Calculations on the (010) surface of BeCdSe2 (space group Pmc21) (7.0 Å film) with DFT (PBEsol) yield an ionisation energy of 5.5 eV. With DFT (PBEsol), we obtain for the (001) surface plane of yttrium scandate (space group Pnma) (10.8 Å film) an ionisation energy of 5.6 eV. Calculations on the (001) surface of ThCrS3 (space group Pnma) (8.8 Å film) with HSE06 hybrid DFT (remark: not the ground state) yield an ionisation energy of 4.5 eV. With SOGGA, we obtain for the (010) surface plane of ZnInGeAs₃ (space group Cm) (6.1 Å film) an ionisation energy of 4.9 eV. With r²SCAN+D3(BJ), we obtain for a nanosheet of ZnBi₂F₁₂ an ionisation energy of 10.9 eV. With r2SCAN meta-GGA, we obtain for the (100) surface of Mg3MnO4 (space group I4/mmm) (8.5 Å film) (remark: not the ground state) an ionisation energy of 2.4 eV. Calculations on the (100) surface plane of Si₄CGe₃ (space group I-42m) (7.9 Å film) with r²SCAN+SOC yield an ionisation energy of 4.9 eV. With DFT (PBEsol), we obtain for the (11-20) surface of KBiTe2 (space group R-3m) (4.5 Å film) an ionisation energy of 4.5 eV. Calculations on the (11-20) surface plane of RbMnVCl₆ (space group P312) (6.3 Å film) with r2SCAN meta-GGA yield an ionisation energy of 6.4 eV. Calculations on the (010) surface plane of Rb₂TiBr₄I₂ (space group C2/m) (15.0 Å film) with r2SCAN meta-GGA yield an ionisation energy of 6.3 eV. With HSE06 hybrid DFT, we obtain for the (010) surface plane of BaAu₂SnS₄ (space group I222) (11.5 Å film) an ionisation energy of 6.5 eV. Calculations on the (010) surface plane of CaAuBiSe₃ (space group P2₁/m) (4.0 Å film) with HLE17 yield an ionisation energy of 6.4 eV.